{"formula": "surface reaction C2H5(ads) + O(ads) → C2H4(ads) + OH(ads) on Ru(10-15)", "xc": "rev-vdW-DF2", "stretched C-H bond length in the TS geometry (bond breaking) [Å]": 1.42, "TS H···O distance (bond formation) [Å]": 1.35, "absolute value of the transition-state imaginary frequency, frozen slab [cm-1]": 1478, "net QTAIM charge on the adsorbate in the transition state [e]": -0.79, "zero-point energy correction to the forward activation energy [eV]": -0.12}